Within DFT-r2SCAN, Ba7MgTa32O88 [P312] is found to have a density of 7.97 g/cm³, an energy above competing phases of 17 meV/atom and a cohesive energy of 7.24 eV/atom.